Calculated properties

Si(111), with one H on each top Si atom, etch step (*Si)GeHCl2 + HF(g) → *SiH + GeHCl2F(g) (HF breaking the last Ge-Si back bond), 1.15 nm² cell by transition-state theory on RPBE//r2SCAN+rVV10 (remark: r2SCAN+rVV10 missed its lab check on barriers) -> log₁₀ of the barrier-crossing rate (s⁻¹ per free site) from the gas phase at 25 °C and 1 Torr -28.7, log₁₀ of the barrier-crossing rate (s⁻¹ per free site) from the gas phase at 250 °C and 1 Torr -15.2, log₁₀ of the barrier-crossing rate (s⁻¹ per free site) from the gas phase at 600 °C and 1 Torr -7.9
α-cristobalite SiO2(101) with single silanols (one OH per surface Si) at 4.9 per nm², reaction O-Hf(OMe)3* + H2S → O-Hf(OMe)2(SH)* + MeOH (co-reactant's ligand exchange; following O-H* + Hf(OMe)4 → O-Hf(OMe)3* + MeOH; the grafted Hf is bonded to one O and one OH of the surface), surface cell area 1.63 nm² by transition-state theory on rev-vdW-DF2//r2SCAN+rVV10 (remark: r2SCAN+rVV10 missed its lab check on barriers; the products lie above the transition state) -> log10 r (r in s⁻¹ per free site), from the gas phase at 1 Torr and 100 °C 4.3, log10 r (r in s⁻¹ per free site), from the gas phase at 1 Torr and 200 °C 3.7, log10 r (r in s⁻¹ per free site), from the gas phase at 1 Torr and 300 °C 3.4, log10 r (r in s⁻¹ per free site), from the gas phase at 1 Torr and 400 °C 3.2, log₁₀ of the first-order rate constant for reaction from the adsorbed state, in s⁻¹, at 100 °C 9.7, log₁₀ of the first-order rate constant for reaction from the adsorbed state, in s⁻¹, at 200 °C 10.1
Cl-terminated Ge(100)-(2×1) (one Cl per dimer atom), etch step (*Ge)2(*GeCl)GeCl + HF(g) → (*Ge)2GeClF + *GeHCl (HF breaking the Ge-Ge dimer bond), 1.28 nm² supercell by transition-state theory on HSE06-D3(BJ)//r2SCAN+rVV10 with a ωB97M-V cluster correction (remark: r2SCAN+rVV10 missed its lab check on barriers) -> log₁₀ of the barrier-crossing rate (s⁻¹ per free site) from the gas phase at 25 °C and 1 Torr -20.0, log₁₀ of the barrier-crossing rate (s⁻¹ per free site) from the gas phase at 250 °C and 1 Torr -10.1, log₁₀ of the barrier-crossing rate (s⁻¹ per free site) from the gas phase at 600 °C and 1 Torr -4.8, base-10 logarithm of the first-order rate constant in s⁻¹ for reaction of the adsorbed reactant at 25 °C -12.8
otherwise H-terminated Si(001)-(2×1), reaction SiH3Cl(g) → SiH3* + Cl* (dissociative adsorption) at the two atoms of one dimer (bare Ge and bare Ge), surface cell area 2.36 nm² by transition-state theory on HSE06-D3(BJ)//r2SCAN+rVV10 (remark: r2SCAN+rVV10 missed its lab check on barriers) -> log10 r (r in s⁻¹ per free site), from the gas phase at 1 Torr and 400 °C 2.4, log10 r (r in s⁻¹ per free site), from the gas phase at 1 Torr and 600 °C 2.4, log10 r (r in s⁻¹ per free site), from the gas phase at 1 Torr and 800 °C 2.4, log10 r (r in s⁻¹ per free site), from the gas phase at 1 Torr and 1000 °C 2.4, log₁₀ of the first-order rate constant for reaction from the adsorbed state, in s⁻¹, at 400 °C 9.0, log₁₀ of the first-order rate constant for reaction from the adsorbed state, in s⁻¹, at 600 °C 9.7
(0001) surface of β-Si3N4 covered by 6.0 NH2 and 6.0 NH per nm², reaction N-H* + SiH2Cl2 → N-SiH2Cl* + HCl (first ligand exchange), surface cell area 1.50 nm² by transition-state theory on ωB97M-V//r2SCAN+rVV10 (remark: r2SCAN+rVV10 missed its lab check on barriers; the products lie above the transition state; the saddle may be that of another motion) -> log10 r (r in s⁻¹ per free site), from the gas phase at 1 Torr and 100 °C 1.3, log10 r (r in s⁻¹ per free site), from the gas phase at 1 Torr and 200 °C 1.0, log10 r (r in s⁻¹ per free site), from the gas phase at 1 Torr and 300 °C 0.8, log10 r (r in s⁻¹ per free site), from the gas phase at 1 Torr and 400 °C 0.7, log₁₀ of the first-order rate constant for reaction from the adsorbed state, in s⁻¹, at 100 °C 7.7, log₁₀ of the first-order rate constant for reaction from the adsorbed state, in s⁻¹, at 200 °C 8.7
otherwise H-terminated 4H-SiC(000-1) with bilayer steps, reaction C2H2(g) → C2H2* (addition to dangling bonds; one C atom bonds to the bare site) at a bare Si atom at a step's edge, neighbouring Si site occupied by H, cell area 2.62 nm² by transition-state theory on HSE06-D3(BJ)//r2SCAN+rVV10 (remark: r2SCAN+rVV10 missed its lab check on barriers; a lower path may exist) -> log10 r (r in s⁻¹ per free site), from the gas phase at 1 Torr and 1100 °C 4.5, log10 r (r in s⁻¹ per free site), from the gas phase at 1 Torr and 1350 °C 4.5, log10 r (r in s⁻¹ per free site), from the gas phase at 1 Torr and 1600 °C 4.5